Simulation summary

- intermetallic LiRhAl$_2$(110) slab (space group Fm-3m): r2SCAN+rVV10 work function 4.19 eV